DFT results

Within DFT-PBEsol, HfInNSc (P-6m2, #187) is found to have a resistivity at 300 K of a square wire 8 nm wide, with spin-orbit coupling of 16.6 μΩ cm.

Within DFT-PBEsol, CuLiSb (F-43m, #216) is found to have a resistivity at 300 K of a square wire 8 nm wide, with spin-orbit coupling of 19.9 μΩ cm.

B2 rhodium aluminide (Pm-3m, #221) was studied in DFT-PBEsol, where its resistivity at 300 K of a square wire 8 nm wide, with spin-orbit coupling equals 34.9 μΩ cm.

Re2Ta2Ti (I4/mmm, #139) was studied in DFT-PBEsol, where its resistivity at 300 K of a square wire 8 nm wide, with spin-orbit coupling equals 17.4 μΩ cm.

Within DFT-PBEsol, ReO2 (Pbcn) is found to have a resistivity at 300 K of a square wire 8 nm wide, with spin-orbit coupling of 40.1 μΩ cm.

B2C2Hf2Zr (R3m, #160) was studied in DFT-PBEsol, where its resistivity at 300 K of a square wire 8 nm wide, with spin-orbit coupling equals 37.5 μΩ cm.

Re2Ta2V (I4/mmm, #139) was studied in DFT-PBEsol, where its resistivity at 300 K of a square wire 8 nm wide, with spin-orbit coupling equals 21.8 μΩ cm.

Within DFT-PBEsol, TlBi2 (P6/mmm) is found to have a resistivity at 300 K of a square wire 8 nm wide, with spin-orbit coupling of 46.7 μΩ cm.